* CdZnHg2STe3 in Amm2, -0.8% biaxial strain in the (001) plane: DFT (PBEsol) lowest optical phonon at the zone centre (negative if imaginary) 20.65 cm⁻¹